HSE06 gives Cr5N6 in P63/mcm a theoretical bandgap of 0.30 eV. HSE06 gives monoclinic SrBiO3 a theoretical E_g^dir of 2.02 eV and a theoretical E_gap with SO coupling of 1.06 eV. r2SCAN predicts that Ge1 Sb1 in #166 has a magnetic moment per atom of 0.00 μ_B/atom. r2SCAN predicts that Mo2 O4 Rb1 in #15 has a magnetic moment per atom of 0.00 μ_B/atom. r²SCAN+U gives Mo3 O14 P4 in #1 a magnetic moment per atom of 0.00 μ_B/atom. r²SCAN+rVV10 predicts that the Mg4 S5 Zn1 (0 0 1) surface in #87 has a surface energy of 0.62 J m-2. a search for surface states (r²SCAN) predicts that Nd2 O9 Si3 in #193 (remark: 4f levels left out) has a theoretical total extent of surface states into the band gap of 1.01 eV, a theoretical band gap narrowing due to occupied surface states of 0.92 eV and a theoretical energy depth to which empty surface states extend into the bandgap of 0.09 eV. r2SCAN predicts that Ge9 Mg7 O24 in #146 has a mean atomic volume of 9.9 Å³ per atom. HSE06 gives NaLi3GeO4 in I41/a a theoretical E_g^dir of 5.66 eV. r2SCAN gives the Ta4 Zn1 (0 0 1) surface in #11 a vacuum work function of 4.02 eV. r²SCAN+rVV10 gives Cd1 N8 Sn4 Zn3 in #5 a formation enthalpy of -0.07 eV atom⁻¹. r2SCAN gives the Ge1 Th1 (21-30) surface in #194 a surface energy of 0.83 J m-2. r2SCAN predicts that Sc5Os4In in P4/m has a mean atomic volume of 17.4 Å³ per atom. r2SCAN gives Ta3Be2Si in Cmcm an incompressibility of 210 GPa. HSE06 predicts that Sn1 Te1 in #198 has a theoretical bandgap of 1.23 eV. When Sn1 Te1 (phase not stated) is measured, the band gap is 0.3 eV (8e+20 carriers per cm³, 4.2 K, p-type, tunnelling). HSE06 predicts that Ag1 C12 N24 Na23 in #8 has a theoretical bandgap of 3.99 eV. rev-vdW-DF2 gives PdGaGeIr2SiTe3 in P21/c a magnetic moment per atom of 0.00 μ_B/atom. r²SCAN+rVV10 gives In3 Se2 Te1 in #185 an incompressibility of 25 GPa. r2SCAN predicts that Fe1 Mn2 Ru5 in #38 has a formation enthalpy of -0.02 eV atom⁻¹. r²SCAN+rVV10 gives Se2S7 in C2 a theoretical E_g^dir of 2.31 eV. HSEsol gives Cd9 Mg26 Sn1 Te36 in #115 a magnetic moment per atom of 0.00 μ_B/atom. r2SCAN predicts that Hf15IO32 in P1 has a mean atomic volume of 11.7 Å³ per atom. HSE06 predicts that Li3 Sb1 Te3 in #33 has a theoretical bandgap of 2.09 eV. r2SCAN gives Li2 Mg1 Se4 Si2 Te2 in #1 a formation enthalpy of -0.80 eV atom⁻¹.